LiBaGaP2 (space group No. 119), +1% uniaxial strain along [001] by GLLB-SC → hole eff. mass (directional harmonic avg.) 0.351 m₀
Ba2BiTaO6 (space group R-3), -1% biaxial strain in the (0001) plane by r2SCAN → hole eff. mass (directional harmonic avg.) 0.403 m₀
AuAlTi2O6 (space group No. 25), at 15 GPa by LDA+U (remark: doubtful) → hole eff. mass (directional harmonic avg.) 1.740 m₀
Ge3Si13 (space group No. 6), -1.5% biaxial strain in the (001) plane by PBE → hole eff. mass (directional harmonic avg.) 0.194 m₀, ΔE vs. the undeformed cell 6.295 meV/atom, mean in-plane normal stress in the tension-positive convention -3.215 GPa
W3MoSe8 (space group Pmm2), -1.5% biaxial strain in the (010) plane by optB88-vdW → hole eff. mass (directional harmonic avg.) 1.014 m₀
ilmenite CdSnO3, +3% uniaxial strain along [0001] by LDA (remark: doubtful) → hole eff. mass (directional harmonic avg.) 2.362 m₀
SrAl2TiO6 (space group No. 123) by LDA → hole eff. mass (directional harmonic avg.) 0.620 m₀
InGaAl2Sb4 (space group No. 8) by LDA → hole eff. mass (directional harmonic avg.) 0.075 m₀
GaAl4P5 (space group No. 8), +2% biaxial strain in the (001) plane, other dimensions held by PBEsol → hole eff. mass (directional harmonic avg.) 0.308 m₀, ΔE vs. the undeformed cell 9.661 meV/atom, mean in-plane normal stress in the tension-positive convention 3.730 GPa
bromargyrite (AgBr), +0.5% biaxial strain in the (111) plane by AM05 (remark: doubtful) → hole eff. mass (directional harmonic avg.) 0.536 m₀; vs experiment: unstrained AgBr (Fm-3m): hole mass 1.71 m_e (single crystal, polaron mass; one of two values from band anisotropy, cyclotron resonance)
LiLa2RuO6 (space group No. 14), -2.25% biaxial strain in the (010) plane, other dimensions held by PBE (remark: doubtful: the gap is so narrow that the bands may be inverted) → hole eff. mass (directional harmonic avg.) 2.139 m₀
H2TeO3 (space group No. 1), at 10 GPa by PBEsol → hole eff. mass (directional harmonic avg.) 1.686 m₀